Calculated properties

hafnium tantalum niobium carbide (HfTa2NbC4) (Pmm2, No. 25), neutral Nb vacancy (V_Nb), calculated in a cell of 32 atoms / r²SCAN / average outward displacement of the defect's nearest neighbors: 0.053 Å / largest displacement of a host atom: 0.085 Å
GaAl6P3As4 (P-1, No. 2), neutral P vacancy (V_P) (site 2 of 2), calculated in a cell of 28 atoms / r²SCAN / average outward displacement of the defect's nearest neighbors: 0.258 Å / largest displacement of a host atom: 0.322 Å